According to harmonic transition-state theory on RPBE//rev-vdW-DF2, the reaction Rh(acac)(cod)* → Rh(CH3C(O)CHC(CH2)O)(cod)* + H* on Rh(211) precovered with 5.6 CH3 per nm² (1.78 nm² cell, acac: acetylacetonate, cod: 1,5-cyclooctadiene) (remark: may be too fast, as any rise to the separated fragments isn't counted) has a common logarithm of the reaction probability per surface collision from the gas phase at 300 °C, layer blocking not included of -43.1.

According to rev-vdW-DF2//r2SCAN+rVV10, the reaction H2(g) + CH3* → H* + CH4(g) (exchange with a surface group; the molecule's H atom bonds to the surface group's C atom, and the rest of the molecule stays on the surface) at a surface Ga atom on otherwise clean GaP(110) (an adjacent P capped with H, A_cell = 1.25 nm²) (remark: not checked against measurements; a state may be no true minimum) has a reactant Ead (negative for exothermic adsorption) of -0.08 eV.

At the transition-state theory with Eckart tunneling on ωB97M-V//ωB97X-D3(BJ) level, the gas-phase ligand exchange RuOF4 + SiH2I2 → RuOF3I + SiH2FI (remark: not checked against measurements) shows a log10(k∞/k_coll) at 100 °C of -9.1, a log10(k∞/k_coll) at 200 °C of -8.3, a log10(k∞/k_coll) at 300 °C of -7.8 and a log10(k∞/k_coll) at 400 °C of -7.4.

At the DFT (r2SCAN) level, Ge on Si's site next to interstitial C in diamond cubic Si in Fd-3m (net spin 0 μB at charge 0 and 1 μB at charge -1) (remark: such values missed their lab check) shows a ΔE_rel at q = 0, initial geometry q = -1 of 0.15 eV, a HR factor, q = 0, starting at the q = -1 geometry of 7.5, an effective phonon energy ħΩ in charge state 0, along the 0/-1 configuration coordinate of 21 meV, a ΔE_rel at q = -1, initial geometry q = 0 of 0.06 eV, a HR factor, q = -1, starting at the q = 0 geometry of 3.0 and an effective phonon energy ħΩ in charge state -1, along the 0/-1 configuration coordinate of 19 meV.

According to RPBE on rescaled r2SCAN geometries, a substrate-free layer, 0.79 nm thick, parallel to the (100) plane of platinum dialuminide in No. 225 (5 atomic layers, Al-terminated on both sides, T = 300 K, transport along [011]) (remark: not checked against measurements) has a G_ball/W (ΔEF = -0.2 eV) of 7.07 G₀/nm, a G_ball/W (ΔEF = -0.1 eV) of 7.61 G₀/nm, a G_ball/W (ΔEF = +0.1 eV) of 8.08 G₀/nm and a G_ball/W (ΔEF = +0.2 eV) of 8.15 G₀/nm.

According to DFT (r2SCAN), an O atom (neighbours Zn at 1.91 Å (which has 4 O), Zn at 2.04 Å (5 O), In at 2.11 Å (5 O), In at 2.24 Å (6 O)) in amorphous indium gallium zinc oxide with an atomic ratio of In:Ga:Zn = 3:1:1 (pristine structure from quench run 8) (remark: not checked against measurements; a learned potential made the glass) has an initial-state ΔBE(O 1s) vs. the O mean in the defect-free film of -0.31 eV.

According to DFT (PBEsol), P42/nmc-phase ZrO2 whose cation sites are 3.12% Al and whose anion sites are 1.56% H (unstressed, disorder represented by a single Zr31AlO63H quasirandom cell) (remark: the same calculation in r2SCAN+rVV10 missed its lab check) has a mean static dielectric constant at fixed strain of 47.1, a smallest principal component of the clamped static dielectric tensor of 20.2, a median principal value of the static relative permittivity tensor, constant strain of 59.3 and a highest principal component of the static clamped-strain permittivity of 61.6.

According to HSE06 on r2SCAN geometries, a Ga atom (neighbours O at 1.85, 1.85, 1.85 and 1.87 Å; nearest metal Ga at 2.94 Å; 2.57 Å from the defect) at an O vacancy (charge +2; the missing O was bonded to 3 Ga; nearest metals Ga at 2.2 Å, Ga at 2.6 Å, Ga at 2.6 Å, Ga at 3.1 Å and Ga at 3.2 Å) in amorphous In-Ga oxide (In:Ga = 1:2) (remark: such values missed their lab check; a learned potential made the glass; includes a lasting rearrangement of the glass) has a ⁷¹Ga quadrupole coupling C_Q (eQV_zz/h) of 23.1 MHz and an asymmetry parameter η of the electric field gradient tensor of 0.41.

According to HSE06 ΔSCF on r2SCAN+rVV10 geometries, a Cl atom (bonded to 2 Hf of the surface; Cl-surface Hf 2.51 to 2.79 Å) of reacted Si2Cl6 (split into Cl4Si2 (on O) and 2 × Cl (on Hf)) on pristine monoclinic HfO2(001) (θ = 0.95 nm⁻²) (remark: its lab check passed, but had no case like this; the surface is metastable, as it has a lower form; other products may be lower) has a Cl 2p3/2 core ionization energy (relative to the vacuum level of the surface with no adsorbate, calibrated using one experimental peak) of 204.90 eV.

According to LAK with a full core hole on r2SCAN geometries, an O atom (of a hydroxyl; neighbours In at 2.15 Å (which has 5 O), In at 2.23 Å (5 O), In at 2.44 Å (6 O); H at 0.983 Å; 0.98 Å from the defect) at interstitial H (charge +1; as a hydroxyl; nearest metals In at 2.6 Å, In at 2.8 Å, In at 2.9 Å, In at 2.9 Å and In at 3.1 Å) in amorphous In-Zn-O with In:Zn = 5:1 (broadening of 1 eV, energy axis shifted so the ZnO peak matches experiment) (remark: such values missed their lab check; a learned potential made the glass) has an O K-edge absorption onset at a cross section of 0.25 Mb of 533.35 eV, a centroid energy of the O K-edge absorption spectrum between 528 and 548 eV of 539.27 eV, a location of the 1st of 3 maxima in the O K-edge absorption cross-section of 535.7 eV, an O K-edge XAS peak position (peak 2 of 3) of 538.8 eV and an O K-edge absorption peak energy (3rd of 3 peaks) of 546.2 eV.

According to HSE06-D3(BJ)//r2SCAN+rVV10, the etch step (*O)3SiF + HCl(g) → (*O)2SiClF + *OH (HCl breaking the Si-O back bond) on amorphous SiO2 with an areal fluorine density of 4.1 atoms/nm² (at the Si atom initially bonded to one F (1.56 Å) and three O (1.61, 1.62, 1.64 Å), 1.64 Å bond cleaved, 1.45 nm² surface cell) (remark: not checked against measurements; one patch of a glass that a learned potential made; one site of one small amorphous model; the surface is metastable, as it has a lower form) has an initial-state adsorption energy Ead (negative for binding) of -0.31 eV, an energy change on forming the product from the separated reactants of -0.73 eV and an energy of reaction from isolated reactants to product at the most favorable site sampled of -0.86 eV.

At the hybrid DFT (HSE06) level, a nearest-neighbor P(Si)–Hf(Si) pair in beta-trisilicon tetranitride (minimum-energy configuration at every charge state) (remark: not checked against measurements) shows a change in charged-state formation energy at EF = VBM, q = +1, hydrostatic ΔV/V = -1.5% of 212 meV, a change in charged-state formation energy at EF = VBM, q = +1, hydrostatic ΔV/V = +1.5% of -210 meV, a change in defect formation energy at -2% biaxial strain in the (001) plane for charge state +1, with the Fermi level at the VBM of 358 meV, a change in defect formation energy at +2% biaxial strain in the (001) plane for charge state +1, with the Fermi level at the VBM of -420 meV, a change in defect formation energy at -1% strain under uniaxial stress along [100] for charge state +1, most favorable orientation, Fermi level at the VBM of 6 meV and a change in defect formation energy at +1% strain under uniaxial stress along [100] for charge state +1, most favorable orientation, Fermi level at the VBM of -151 meV.

According to PBEsol on r2SCAN geometries, the point defect Ca(Ta) in tantalum disilicide in No. 180 (element-rich limits at μi = μi(pure element) or where a vacancy formation energy reaches zero, other compounds neglected) (remark: not checked against measurements) has a solution energy of Ca under Ta-rich conditions, relative to bulk Ca of 2.64 eV and a solution energy of Ca under Si-rich conditions, relative to bulk Ca of 0.89 eV.

According to r2SCAN+rVV10, a gain peak (mostly the symmetric B-H stretch of BH2 bonded to Si) in the infrared difference spectrum (after less before, reacting groups only, field normal to the surface, 20 cm-1 line width) of the step BH3(g) → BH2* + H* (at the two atoms of one dimer (bare Si and bare Si)) on clean Si0.5Ge0.5(001)-2×1 (2.5 nm² cell) (remark: the product may have lower forms) has a harmonic vibrational wavenumber ν̃ of 2557 cm^-1.

At the HSE06 on r2SCAN geometries level, an In atom (bonded to 5 O; 2.56 Å from the defect) at interstitial H (charge +1; as a hydroxyl; nearest metals Zn at 2.4 Å, Zn at 2.5 Å, In at 2.6 Å, In at 2.7 Å and In at 2.7 Å) in amorphous In-Zn-O with In:Zn = 1:3 (remark: such values missed their lab check, which had only other elements; a learned potential made the glass; the sign means little, as η is near 1) shows a quadrupole coupling constant C_Q of ¹¹⁵In of 259 MHz.

At the r2SCAN+rVV10 level, a bilayer of GaSe-type GaInS2 (S-In-Ga-S from the bottom) on GaSe in AbbA CaaC stacking (stacking sequence read from the bottom up, capital letters denote anions, lattice-matched by strain) (remark: not checked against measurements) shows a calculated energy band gap of 1.55 eV.